Computed values

pyrite-type PdSb2 was studied in r2SCAN, where its ωp equals 2.9 eV, its rms Fermi velocity equals 0.51 ×10⁶ m/s, its Allen–Dynes logarithmically averaged phonon energy equals 11 meV, its λ-weighted rms phonon frequency √⟨ω²⟩ equals 14 meV, its Eliashberg function moment 2∫ω α²F(ω) dω equals 61 meV² and its phonon energy at which the cumulative electron-phonon coupling λ(ω) reaches half its total equals 13 meV.
Within PBEsol+SOC, WAl12 [Im-3] is found to have an ωp of 3.5 eV, an rms Fermi velocity of 0.52 ×10⁶ m/s, an Allen–Dynes logarithmically averaged phonon energy of 25 meV, a λ-weighted rms phonon frequency √⟨ω²⟩ of 29 meV, an Eliashberg function moment 2∫ω α²F(ω) dω of 260 meV² and a phonon energy at which the cumulative electron-phonon coupling λ(ω) reaches half its total of 28 meV.
Within r2SCAN, Pt2YB2C [I4/mmm, tetragonal] is found to have a plasma frequency along the a axis of 5.1 eV and a ħω_p,c of 5.6 eV.
NbH [Cccm] was studied in r2SCAN, where its ωp equals 5.7 eV, its rms Fermi velocity equals 0.73 ×10⁶ m/s, its Allen–Dynes logarithmically averaged phonon energy equals 23 meV, its λ-weighted rms phonon frequency √⟨ω²⟩ equals 50 meV, its Eliashberg function moment 2∫ω α²F(ω) dω equals 760 meV² and its phonon energy at which the cumulative electron-phonon coupling λ(ω) reaches half its total equals 20 meV.
Within r2SCAN, the Nb-In compound Nb8In [I4/mmm, tetragonal] is found to have a plasma frequency along the a axis of 3.5 eV and a ħω_p,c of 6.0 eV.
the Ca-Pd compound Ca3Pd [Pnma, orthorhombic] was studied in r2SCAN, where its ωp equals 2.7 eV, its rms Fermi velocity equals 0.40 ×10⁶ m/s, its Allen–Dynes logarithmically averaged phonon energy equals 9.2 meV, its λ-weighted rms phonon frequency √⟨ω²⟩ equals 13 meV, its Eliashberg function moment 2∫ω α²F(ω) dω equals 25 meV² and its phonon energy at which the cumulative electron-phonon coupling λ(ω) reaches half its total equals 9.2 meV.
Within r2SCAN, L21 AlPd2Sc is found to have an ωp of 5.9 eV, an rms Fermi velocity of 0.68 ×10⁶ m/s, an Allen–Dynes logarithmically averaged phonon energy of 9.7 meV, a λ-weighted rms phonon frequency √⟨ω²⟩ of 14 meV, an Eliashberg function moment 2∫ω α²F(ω) dω of 100 meV² and a phonon energy at which the cumulative electron-phonon coupling λ(ω) reaches half its total of 9.8 meV.
the tungsten silicide WSi [P4/nmm, tetragonal] was studied in PBEsol+SOC, where its ωp equals 3.1 eV, its rms Fermi velocity equals 0.54 ×10⁶ m/s, its Allen–Dynes logarithmically averaged phonon energy equals 22 meV, its λ-weighted rms phonon frequency √⟨ω²⟩ equals 27 meV, its Eliashberg function moment 2∫ω α²F(ω) dω equals 110 meV² and its phonon energy at which the cumulative electron-phonon coupling λ(ω) reaches half its total equals 20 meV.
the Cu-Au-Sn compound CuAuSn [I4/mmm, tetragonal] was studied in PBEsol+SOC, where its ωp equals 7.0 eV, its rms Fermi velocity equals 1.04 ×10⁶ m/s, its electronic density of states N(EF) for both spin directions equals 0.31 per eV per atom, its λ equals 0.45, its transport electron-phonon coupling constant equals 0.48 and its phonon energy ħω where cumulative λtr(ω) reaches λtr/2 equals 7.1 meV.
the Tb-Rh-Sn compound TbRhSn [P-62m, hexagonal] was studied in r2SCAN, where its ωp equals 3.3 eV, its rms Fermi velocity equals 0.40 ×10⁶ m/s, its electronic density of states N(EF) for both spin directions equals 0.56 per eV per atom, its λ equals 0.68, its transport electron-phonon coupling constant equals 0.92 and its phonon energy ħω where cumulative λtr(ω) reaches λtr/2 equals 3.6 meV.
pyrite-type Bi2Pt [Pa-3, cubic] was studied in r2SCAN, where its ωp equals 3.4 eV, its rms Fermi velocity equals 0.64 ×10⁶ m/s, its electronic density of states N(EF) for both spin directions equals 0.28 per eV per atom, its λ equals 0.23, its transport electron-phonon coupling constant equals 0.22 and its phonon energy ħω where cumulative λtr(ω) reaches λtr/2 equals 9.2 meV.
alpha-Hf was studied in r2SCAN, where its ωp equals 4.3 eV, its rms Fermi velocity equals 0.51 ×10⁶ m/s, its electronic density of states N(EF) for both spin directions equals 0.60 per eV per atom, its λ equals 0.40, its transport electron-phonon coupling constant equals 0.44 and its phonon energy ħω where cumulative λtr(ω) reaches λtr/2 equals 11 meV. In the lab, it shows an electron–phonon coupling constant of 0.34 (empirical, from tunnelling, Tc and specific heat).
the titanium telluride TiTe4 [P4/mcc, tetragonal] was studied in r2SCAN, where its ωp equals 2.0 eV, its rms Fermi velocity equals 0.38 ×10⁶ m/s, its Allen–Dynes logarithmically averaged phonon energy equals 9.9 meV, its λ-weighted rms phonon frequency √⟨ω²⟩ equals 14 meV, its Eliashberg function moment 2∫ω α²F(ω) dω equals 54 meV² and its phonon energy at which the cumulative electron-phonon coupling λ(ω) reaches half its total equals 11 meV.
the yttrium aluminum carbide Y3AlC3 [Pmma, orthorhombic] was studied in r2SCAN, where its plasma frequency along the a axis equals 3.5 eV, its plasma energy ħω_p in the b direction equals 3.8 eV and its ħω_p,c equals 2.3 eV.
Within r2SCAN, the strontium lanthanum platinum arsenide SrLaPt2As2 [P-3m1, trigonal] is found to have an ωp of 3.6 eV, an rms Fermi velocity of 0.76 ×10⁶ m/s, an electronic density of states N(EF) for both spin directions of 0.20 per eV per atom, a λ of 0.30, a transport electron-phonon coupling constant of 0.28 and a phonon energy ħω where cumulative λtr(ω) reaches λtr/2 of 10 meV.
Within PBEsol, AlB2-type MnB2 is found to have a ħω_p for each spin channel of 2.2 eV, a single-spin density of states at the Fermi energy of 0.071 per eV per atom, an electron–phonon coupling constant λ for each spin channel of 0.23 and a λtr (each spin) of 0.27.
Zr6RuSb2 [P-62m] was studied in PBEsol+SOC, where its ωp equals 3.0 eV, its rms Fermi velocity equals 0.25 ×10⁶ m/s, its electronic density of states N(EF) for both spin directions equals 1.17 per eV per atom, its λ equals 0.82, its transport electron-phonon coupling constant equals 0.92 and its phonon energy ħω where cumulative λtr(ω) reaches λtr/2 equals 13 meV.
the magnesium boride MgB [R-3m, rhombohedral] was studied in r2SCAN, where its plasma frequency along the a axis equals 6.2 eV and its ħω_p,c equals 4.9 eV.
Within PBEsol+SOC, half-Heusler RuHfSb is found to have an ωp of 4.0 eV, an rms Fermi velocity of 0.33 ×10⁶ m/s, an electronic density of states N(EF) for both spin directions of 1.13 per eV per atom, a λ of 0.62, a transport electron-phonon coupling constant of 0.65 and a phonon energy ħω where cumulative λtr(ω) reaches λtr/2 of 16 meV.
Within r2SCAN, the barium zinc silicide BaZnSi [P63/mmc, hexagonal] is found to have an ωp of 2.1 eV, an rms Fermi velocity of 0.47 ×10⁶ m/s, an Allen–Dynes logarithmically averaged phonon energy of 15 meV, a λ-weighted rms phonon frequency √⟨ω²⟩ of 20 meV, an Eliashberg function moment 2∫ω α²F(ω) dω of 86 meV² and a phonon energy at which the cumulative electron-phonon coupling λ(ω) reaches half its total of 18 meV.
Within r2SCAN, Nb2Se [C2/m] is found to have an ωp of 2.5 eV, an rms Fermi velocity of 0.29 ×10⁶ m/s, an electronic density of states N(EF) for both spin directions of 0.52 per eV per atom, a λ of 0.61, a transport electron-phonon coupling constant of 0.60 and a phonon energy ħω where cumulative λtr(ω) reaches λtr/2 of 18 meV.
the Mg-Pd-Zn compound MgPd5Zn2 [I4/mmm, tetragonal] was studied in r2SCAN, where its plasma frequency along the a axis equals 4.1 eV and its ħω_p,c equals 3.9 eV.
CaZn5 [P6/mmm] was studied in r2SCAN, where its plasma frequency along the a axis equals 6.0 eV and its ħω_p,c equals 6.9 eV.
Within r2SCAN, V3C2 [R-3c] is found to have a plasma frequency along the a axis of 2.8 eV and a ħω_p,c of 5.0 eV.
Within PBEsol+SOC, the tin tantalum sulfide SnTaS2 [P63/mmc, hexagonal] is found to have a plasma frequency along the a axis of 5.1 eV and a ħω_p,c of 2.3 eV.
Within r2SCAN, the silver selenide AgSe2 [Pnnm, orthorhombic] is found to have a plasma frequency along the a axis of 5.1 eV, a plasma energy ħω_p in the b direction of 4.1 eV and a ħω_p,c of 4.4 eV.
the Li-Cd-Sn compound Li2CdSn [Fm-3m, cubic] was studied in PBEsol+SOC, where its ωp equals 6.5 eV, its rms Fermi velocity equals 1.01 ×10⁶ m/s, its electronic density of states N(EF) for both spin directions equals 0.28 per eV per atom, its λ equals 0.68, its transport electron-phonon coupling constant equals 0.73 and its phonon energy ħω where cumulative λtr(ω) reaches λtr/2 equals 6.6 meV.
the Pt-Ag compound PtAg3 [Pm-3m, cubic] was studied in PBEsol+SOC, where its ωp equals 6.7 eV, its rms Fermi velocity equals 0.85 ×10⁶ m/s, its Allen–Dynes logarithmically averaged phonon energy equals 12 meV, its λ-weighted rms phonon frequency √⟨ω²⟩ equals 14 meV, its Eliashberg function moment 2∫ω α²F(ω) dω equals 27 meV² and its phonon energy at which the cumulative electron-phonon coupling λ(ω) reaches half its total equals 13 meV.
the hafnium zirconium nitride HfZr2N3 [P-3m1, trigonal] was studied in PBEsol+SOC, where its ωp equals 8.3 eV, its rms Fermi velocity equals 0.98 ×10⁶ m/s, its Allen–Dynes logarithmically averaged phonon energy equals 31 meV, its λ-weighted rms phonon frequency √⟨ω²⟩ equals 41 meV, its Eliashberg function moment 2∫ω α²F(ω) dω equals 1100 meV² and its phonon energy at which the cumulative electron-phonon coupling λ(ω) reaches half its total equals 26 meV.
ordered Hf0.2Zr0.8C [I4/mmm, tetragonal] was studied in r2SCAN, where its plasma frequency along the a axis equals 3.1 eV and its ħω_p,c equals 3.2 eV.
VW2Mo [F-43m] was studied in r2SCAN, where its ωp equals 7.1 eV, its rms Fermi velocity equals 0.84 ×10⁶ m/s, its electronic density of states N(EF) for both spin directions equals 0.42 per eV per atom, its λ equals 0.20, its transport electron-phonon coupling constant equals 0.21 and its phonon energy ħω where cumulative λtr(ω) reaches λtr/2 equals 27 meV.
Within PBEsol+SOC, the W-Rh compound WRh3 [P63/mmc, hexagonal] is found to have a plasma frequency along the a axis of 4.3 eV and a ħω_p,c of 4.7 eV.